{"compound": "hexagonal MgCdZnSe₃", "space_group": "P6₃mc", "method": "DFT-PBEsol", "calculated smallest direct gap [eV]": 1.020}
{"compound": "monoclinic Sr₂SnO₂S₂(010) slab", "space_group": "C2/m", "system": "3.8 Å film", "method": "DFT-HSE06", "calculated smallest direct gap [eV]": 4.237}
{"compound": "tetragonal K₂LiScCl₆(100) slab", "space_group": "I4/m", "system": "13.8 Å film", "method": "DFT-HSE06", "calculated smallest direct gap [eV]": 4.944}
{"compound": "BaLaAgS3", "space_group": "P21/m", "system": "(010) surface, 6.4 Å film", "method": "DFT-HSE06", "calculated smallest direct gap [eV]": 2.285}
{"compound": "tetragonal Zn₂SiO₄ (zinc orthosilicate)", "space_group": "I-42m", "method": "SCAN", "calculated smallest direct gap [eV]": 3.683, "measured": "Zn2SiO4 (willemite, R-3): band gap 5.4 eV"}
{"compound": "monoclinic InGa₂AsSb₂(010) slab", "space_group": "Cm", "system": "8.6 Å film", "method": "HSEsol", "calculated smallest direct gap [eV]": 1.431}
{"compound": "Y2CN2O2", "space_group": "P-3m1", "method": "DFT-HSE06", "calculated smallest direct gap [eV]": 5.213}
{"compound": "orthorhombic Cs₃AgF₄(100) slab", "space_group": "Immm", "system": "4.0 Å film", "method": "HISS", "calculated smallest direct gap [eV]": 4.372}